* InGaZnO4 [P2/m], Li on Zn's site next to a vacancy of In, with its cations ordered, on the In site with 6 O neighbours at a mean 2.19 Å, net spin 2 μB at charge -2 and 1 μB at charge -3: r2SCAN + one-dimensional multiphonon theory with HSE06 coupling (remark: one charge is never the lowest (negative U); the pair isn't bound at some charges; from an extrapolated curve; such values missed their lab check badly, and real capture can be far faster) direct multiphonon capture cross-section at 300 K (electron capture at charge -2) 2.8e-20 cm²
* c-C(CH$_{2}$CH$_{3}$)CH$_{2}$CH$_{2}$CH$_{2}$CH$_{2}$CH/Mo(110): rev-vdW-DF2 (remark: this method missed its lab check) adsorption energy (negative if bound) -1.60 eV, formation energy (against CH4(g) and H2(g)) 4.73 eV